According to a collision-limit estimate on r²SCAN-D4//PBE0-D3(BJ), the gas-phase reaction TaCl4(Me-amd) → TaCl4 + Me-amd (Me-amd: N,N'-dimethylacetamidinato) (remark: not checked against measurements) has a log10 of an upper bound on the high-pressure rate constant in s⁻¹ (200 °C) of -20.9, a log10 of an upper bound on the high-pressure rate constant in s⁻¹ (300 °C) of -13.8 and a log10 of an upper bound on the high-pressure rate constant in s⁻¹ (400 °C) of -8.8.
According to a collision-limit estimate on r²SCAN-D4//PBE0-D3(BJ), the gas-phase reaction HfCl3(dmp) → HfCl3 + dmp (dmp: 3-dimethylaminopropyl) (remark: not checked against measurements) has a log10 of an upper bound on the high-pressure rate constant in s⁻¹ (200 °C) of -19.5, a log10 of an upper bound on the high-pressure rate constant in s⁻¹ (300 °C) of -12.5 and a log10 of an upper bound on the high-pressure rate constant in s⁻¹ (400 °C) of -7.6.
According to a collision-limit estimate on ωB97M-V//PBE0-D3(BJ), the gas-phase reaction Se(OSiMe3)2 → Se(OSiMe3) + OSiMe3 (remark: not checked against measurements) has a log10 of an upper bound on the high-pressure rate constant in s⁻¹ (200 °C) of -12.2, a log10 of an upper bound on the high-pressure rate constant in s⁻¹ (300 °C) of -6.5 and a log10 of an upper bound on the high-pressure rate constant in s⁻¹ (400 °C) of -2.5.
According to a collision-limit estimate on ωB97M-V//PBE0-D3(BJ), the gas-phase reaction TaCl4(hfac) → TaCl4 + hfac (hfac: hexafluoroacetylacetonato) (remark: not checked against measurements) has a log10 of an upper bound on the high-pressure rate constant in s⁻¹ (200 °C) of -21.4, a log10 of an upper bound on the high-pressure rate constant in s⁻¹ (300 °C) of -13.9 and a log10 of an upper bound on the high-pressure rate constant in s⁻¹ (400 °C) of -8.6.
At the a collision-limit estimate on ωB97M-V//PBE0-D3(BJ) level, the gas-phase reaction AsH2(vinyl) → AsH2 + vinyl (remark: not checked against measurements) shows a log10 of an upper bound on the high-pressure rate constant in s⁻¹ (200 °C) of -14.1, a log10 of an upper bound on the high-pressure rate constant in s⁻¹ (300 °C) of -8.5 and a log10 of an upper bound on the high-pressure rate constant in s⁻¹ (400 °C) of -4.5.
According to a collision-limit estimate on PBE0-D3(BJ), the gas-phase reaction InH2Ph → InH2 + Ph (remark: not checked against measurements) has a log10 of an upper bound on the high-pressure rate constant in s⁻¹ (200 °C) of -14.9, a log10 of an upper bound on the high-pressure rate constant in s⁻¹ (300 °C) of -9.2 and a log10 of an upper bound on the high-pressure rate constant in s⁻¹ (400 °C) of -5.2.
At the a collision-limit estimate on PBE0-D3(BJ) level, the gas-phase reaction AsH2Me → AsH2 + Me (remark: not checked against measurements) shows a log10 of an upper bound on the high-pressure rate constant in s⁻¹ (200 °C) of -10.9, a log10 of an upper bound on the high-pressure rate constant in s⁻¹ (300 °C) of -5.9 and a log10 of an upper bound on the high-pressure rate constant in s⁻¹ (400 °C) of -2.4.
At the a collision-limit estimate on ωB97M(2)//PBE0-D3(BJ) level, the gas-phase reaction AlEt3(CO) → AlEt3 + CO (remark: not checked against measurements; at the collision or kT/h limit) shows a log10 of an upper bound on the high-pressure rate constant in s⁻¹ (200 °C) of 13.0.
According to a collision-limit estimate on PBE0-D3(BJ), the gas-phase reaction [InMeCl2]2 → 2 InMeCl2 (remark: not checked against measurements) has a log10 of an upper bound on the high-pressure rate constant in s⁻¹ (200 °C) of 4.2, a log10 of an upper bound on the high-pressure rate constant in s⁻¹ (300 °C) of 6.7 and a log10 of an upper bound on the high-pressure rate constant in s⁻¹ (400 °C) of 8.4.
According to a collision-limit estimate on ωB97M(2)//PBE0-D3(BJ), the gas-phase reaction SbH2(tBu) → SbH2 + tBu (remark: not checked against measurements) has a log10 of an upper bound on the high-pressure rate constant in s⁻¹ (200 °C) of -4.5, a log10 of an upper bound on the high-pressure rate constant in s⁻¹ (300 °C) of -0.4 and a log10 of an upper bound on the high-pressure rate constant in s⁻¹ (400 °C) of 2.4.
At the a collision-limit estimate on ωB97M(2)//PBE0-D3(BJ) level, the gas-phase reaction LaCp2(NEtMe) → LaCp2 + NEtMe (remark: not checked against measurements) shows a log10 of an upper bound on the high-pressure rate constant in s⁻¹ (200 °C) of -18.3, a log10 of an upper bound on the high-pressure rate constant in s⁻¹ (300 °C) of -11.8 and a log10 of an upper bound on the high-pressure rate constant in s⁻¹ (400 °C) of -7.2.
According to a collision-limit estimate on CCSD(T)//PBE0-D3(BJ), the gas-phase reaction TiF4(NMe3) → TiF4 + NMe3 (remark: not checked against measurements) has a log10 of an upper bound on the high-pressure rate constant in s⁻¹ (200 °C) of 6.8, a log10 of an upper bound on the high-pressure rate constant in s⁻¹ (300 °C) of 8.8 and a log10 of an upper bound on the high-pressure rate constant in s⁻¹ (400 °C) of 10.2.
At the a collision-limit estimate on ωB97M-V//PBE0-D3(BJ) level, the gas-phase reaction YCl3(thf) → YCl3 + THF (thf: tetrahydrofuran) (remark: not checked against measurements) shows a log10 of an upper bound on the high-pressure rate constant in s⁻¹ (200 °C) of 0.8, a log10 of an upper bound on the high-pressure rate constant in s⁻¹ (300 °C) of 3.7 and a log10 of an upper bound on the high-pressure rate constant in s⁻¹ (400 °C) of 5.8.
According to a collision-limit estimate on ωB97M-V//PBE0-D3(BJ), the gas-phase reaction SnH3(NiPr2) → SnH3 + NiPr2 (remark: not checked against measurements) has a log10 of an upper bound on the high-pressure rate constant in s⁻¹ (200 °C) of -8.1, a log10 of an upper bound on the high-pressure rate constant in s⁻¹ (300 °C) of -3.4 and a log10 of an upper bound on the high-pressure rate constant in s⁻¹ (400 °C) of -0.1.
At the a collision-limit estimate on ωB97M(2)//PBE0-D3(BJ) level, the gas-phase reaction [GaH2(vinyl)]2 → 2 GaH2(vinyl) (remark: not checked against measurements) shows a log10 of an upper bound on the high-pressure rate constant in s⁻¹ (200 °C) of 9.4, a log10 of an upper bound on the high-pressure rate constant in s⁻¹ (300 °C) of 11.2 and a log10 of an upper bound on the high-pressure rate constant in s⁻¹ (400 °C) of 12.4.
At the a collision-limit estimate on ωB97M-V//PBE0-D3(BJ) level, the gas-phase reaction Zr(CF3)(NMe2)3 → Zr(NMe2)3 + CF3 (remark: not checked against measurements) shows a log10 of an upper bound on the high-pressure rate constant in s⁻¹ (200 °C) of -19.2, a log10 of an upper bound on the high-pressure rate constant in s⁻¹ (300 °C) of -12.5 and a log10 of an upper bound on the high-pressure rate constant in s⁻¹ (400 °C) of -7.8.
At the a collision-limit estimate on ωB97M(2)//PBE0-D3(BJ) level, the gas-phase reaction TaCl2(NMe2)3 → TaCl(NMe2)3 + Cl (remark: not checked against measurements) shows a log10 of an upper bound on the high-pressure rate constant in s⁻¹ (200 °C) of -28.1, a log10 of an upper bound on the high-pressure rate constant in s⁻¹ (300 °C) of -20.2 and a log10 of an upper bound on the high-pressure rate constant in s⁻¹ (400 °C) of -14.7.
According to a collision-limit estimate on PBE0-D3(BJ), the gas-phase reaction CuCl → Cu + Cl (remark: not checked against measurements) has a log10 of an upper bound on the high-pressure rate constant in s⁻¹ (200 °C) of -24.6, a log10 of an upper bound on the high-pressure rate constant in s⁻¹ (300 °C) of -17.8 and a log10 of an upper bound on the high-pressure rate constant in s⁻¹ (400 °C) of -12.9.
According to a collision-limit estimate on ωB97M(2)//PBE0-D3(BJ), the gas-phase reaction AlCl(OiPr)2 → Al(OiPr)2 + Cl (remark: not checked against measurements) has a log10 of an upper bound on the high-pressure rate constant in s⁻¹ (200 °C) of -37.2, a log10 of an upper bound on the high-pressure rate constant in s⁻¹ (300 °C) of -27.7 and a log10 of an upper bound on the high-pressure rate constant in s⁻¹ (400 °C) of -21.0.
According to a collision-limit estimate on ωB97M(2)//PBE0-D3(BJ), the gas-phase reaction SiH3(OAc) → SiH3 + OAc (remark: not checked against measurements) has a log10 of an upper bound on the high-pressure rate constant in s⁻¹ (200 °C) of -34.0, a log10 of an upper bound on the high-pressure rate constant in s⁻¹ (300 °C) of -24.8 and a log10 of an upper bound on the high-pressure rate constant in s⁻¹ (400 °C) of -18.3.
At the a collision-limit estimate on CCSD(T)//PBE0-D3(BJ) level, the gas-phase reaction SnMe3(iPr) → SnMe3 + iPr (remark: not checked against measurements) shows a log10 of an upper bound on the high-pressure rate constant in s⁻¹ (200 °C) of -9.9, a log10 of an upper bound on the high-pressure rate constant in s⁻¹ (300 °C) of -4.7 and a log10 of an upper bound on the high-pressure rate constant in s⁻¹ (400 °C) of -1.1.
According to a collision-limit estimate on ωB97M(2)//PBE0-D3(BJ), the gas-phase reaction GeCl3(OCH2CF3) → GeCl3 + OCH2CF3 (remark: not checked against measurements) has a log10 of an upper bound on the high-pressure rate constant in s⁻¹ (200 °C) of -20.5, a log10 of an upper bound on the high-pressure rate constant in s⁻¹ (300 °C) of -13.4 and a log10 of an upper bound on the high-pressure rate constant in s⁻¹ (400 °C) of -8.4.
According to a collision-limit estimate on r²SCAN-D4//PBE0-D3(BJ), the gas-phase reaction CuCp(PF3) → CuCp + PF3 (remark: not checked against measurements) has a log10 of an upper bound on the high-pressure rate constant in s⁻¹ (200 °C) of -6.7, a log10 of an upper bound on the high-pressure rate constant in s⁻¹ (300 °C) of -2.2 and a log10 of an upper bound on the high-pressure rate constant in s⁻¹ (400 °C) of 1.0.
According to a collision-limit estimate on r²SCAN-D4//PBE0-D3(BJ), the gas-phase reaction SbEtCl2 → SbCl2 + Et (remark: not checked against measurements) has a log10 of an upper bound on the high-pressure rate constant in s⁻¹ (200 °C) of -3.7, a log10 of an upper bound on the high-pressure rate constant in s⁻¹ (300 °C) of 0.4 and a log10 of an upper bound on the high-pressure rate constant in s⁻¹ (400 °C) of 3.2.